DFT results

crystal, case, theory, centre-to-ligand Y–Cl distance [Å], distance between Y and N [Å], θ_Cl-Y-Cl [°], Cl–Y–N interatomic angle [°]
gaseous YCl2(NHtBu)⁻, "doublet, anion of: (tert-butylamido)dichloroyttrium", ωB97X-D3(BJ), 2.531, 2.154, 111, 110